DFT results

formula; symmetry; system; method; volume [Å^3/atom]
AlNiCo₂; P4/mmm; -3% uniaxial strain along [110]; DFT-LDA; 10.4
ZrCaF₆; C2/m; -; mBEEF; 19.7